PBEsol on r²SCAN geometries gives copper interstitial in amorphous Zn₂SiO₄ (+1 charge state, average over supercells) (remark: not checked against measurements; a learned potential made the glass) an overall barrier to travel 10 Å from the most stable position of 1.30 eV.